r²SCAN gives the Cs2MoOBr5 (100) surface (#107) (thickness t = 11.2 Å) an E_vac − E_CBM of 4.68 eV.

TPSS gives a sheet of Hf2SnS5Se (Cm) (2 layers) (remark: doubtful) an E_vac − E_CBM of 5.56 eV.

LDA predicts that the Ga3Al2P4Sb (010) surface (#44) (thickness t = 7.9 Å) has an E_vac − E_CBM of 4.37 eV.

r²SCAN gives the (11-20) surface of RbAlPH (P63mc) (5.9 Å film) an E_vac − E_CBM of 2.33 eV.

HSE06 predicts that a (10-10)-oriented surface of lead aluminum zirconium oxide PbAl2ZrO6 (#164) (thickness t = 11.9 Å) has an E_vac − E_CBM of 2.44 eV.

WC predicts that a (001)-oriented surface of aluminum molybdenum oxide Al2MoO6 (#136) (thickness t = 4.3 Å) has an E_vac − E_CBM of 3.98 eV.

SG4 predicts that a (100)-oriented surface of calcium tin oxide Ca2SnO4 (#55) (thickness t = 5.7 Å) has an E_vac − E_CBM of 3.34 eV.

HSE06 gives the Ga5AlP4As2 (010) surface (#8) (thickness t = 17.5 Å) an E_vac − E_CBM of 4.03 eV.

HISS predicts that a (010)-oriented surface of indium bismuth oxide InBiO4 (#65) (thickness t = 10.6 Å) has an E_vac − E_CBM of 7.26 eV.

r²SCAN gives a (11-20)-oriented surface of cesium iridium sulfide CsIrS2 (#194) (thickness t = 7.5 Å) an E_vac − E_CBM of 2.24 eV.

TM gives the ordered Mg0.5Hg0.5Se (100) surface (#33) (thickness t = 11.1 Å) an E_vac − E_CBM of 4.30 eV.

TASK predicts that a (010)-oriented surface of beryllium zinc sulfide BeZnS2 (#31) (thickness t = 14.5 Å) has an E_vac − E_CBM of 2.14 eV.

PBEsol predicts that the (110) surface of RbAlO2 (I-42d) (15.8 Å film) has an E_vac − E_CBM of 1.69 eV.

PBEsol predicts that the RbAmO2F2 (11-20) surface (#166) (thickness t = 6.3 Å) has an E_vac − E_CBM of 3.59 eV.

HSEsol predicts that the GeO2 (100) surface (#33) (thickness t = 5.2 Å) has an E_vac − E_CBM of 3.97 eV.

HSE06 gives Se substituting for S (site 1 of 3) in a sheet of InAlS3 (1 in 24) an E_vac − E_CBM of 4.35 eV.

HSE06 gives the (010) surface of Ga3AlSeTe5 (Cm) (6.2 Å film) an E_vac − E_CBM of 3.79 eV.

HSE06 gives a (010)-oriented surface of cesium silver copper oxide Cs2AgCuO4 (#38) (thickness t = 7.8 Å) an E_vac − E_CBM of 2.28 eV.

MS1 gives an atomically thin sheet of yttrium indium iodide YInI6 (#5) (thickness of 3 layers) an E_vac − E_CBM of 4.53 eV.

r²SCAN predicts that an atomically thin sheet of zirconium tin selenide ZrSnSe4 (#44) (thickness of 2 layers) (remark: doubtful) has an E_vac − E_CBM of 5.33 eV.

PBEsol predicts that the (010) surface of BeCd2SeTe2 (Imm2) (8.5 Å film) has an E_vac − E_CBM of 3.77 eV.

HSE03 gives an atomically thin sheet of lutetium lead chloride Lu2PbCl2 (#166) (1-layer) an E_vac − E_CBM of 3.21 eV.

r²SCAN predicts that a (001)-oriented surface of strontium lanthanum oxide Sr2La2O5 (#64) (thickness t = 10.2 Å) has an E_vac − E_CBM of 1.02 eV.

r²SCAN predicts that the (110) surface of Ga3As2Sb (Cmc21) (4.0 Å film) has an E_vac − E_CBM of 3.61 eV.